First-principles data

Within r²SCAN+rVV10, BaSr2Al2 (space group Cmc21) is found to have a shear modulus of 10.3 GPa, a Young's modulus of 26.2 GPa, a Poisson ratio of 0.28, a density of 3.03 g/cm³, a hydrostatic bulk modulus of 18.9 GPa and a universal anisotropy index of 1.0.

Within r²SCAN, WMnRh6 (space group P4/mmm) is found to have a states at the Fermi level of 0.67 per eV per atom.

Within r²SCAN+rVV10, BaYAgTe2S (space group Cmcm) is found to have a gap slope with pressure of -61.3 meV/GPa, a calculated gap slope with log volume of 2.91 eV, a calculated least direct gap slope with log volume of 2.05 eV and a hydrostatic bulk modulus of 47.4 GPa.

Zn3(PO4)2 (space group P21/c) was studied in r²SCAN, where its hole mass (at 2° from the normal to the ab plane) equals 1.1 m_e, its hole mass (along b) equals 1.5 m_e and its hole mass (at 2° from a) equals 3.1 m_e.

LaCu2AsN (space group Cmcm) was studied in r²SCAN, where its wavelength (dip in reflectance) equals 430 nm and its reflectance (dip in reflectance) equals 34 %.

CaRu2Ga2C (space group P4/mmm) was studied in r²SCAN, where its plasma frequency equals 3.56 eV, its rms Fermi velocity equals 5.83 ×10⁵ m/s, its resistivity times mean free path equals 23.4 ×10⁻¹⁶ Ω m², its lowest plasma frequency equals 3.54 eV, its highest plasma frequency equals 3.58 eV and its resistivity times mean free path along best axis equals 22.0 ×10⁻¹⁶ Ω m².

Ca(HF2)F (space group Cmce) was studied in r²SCAN, where its mean Bader charge (Ca) equals 1.71 e, its mean Bader charge (H) equals 0.74 e and its mean Bader charge (F) equals -0.81 e.

Within r²SCAN+U, CsRb2UO4 (space group C2/m) is found to have an electrons per atom (filled shells, Cs 5p) of 5.9, a band centre from the valence band top (filled shells, Cs 5p) of -8.81 eV, an electrons per atom (filled shells, Rb 4p) of 5.9, a band centre from the valence band top (filled shells, Rb 4p) of -11.59 eV, an electrons per atom (filled shells, U 6d) of 1.7 and a band centre from the valence band top (filled shells, U 6d) of -3.51 eV.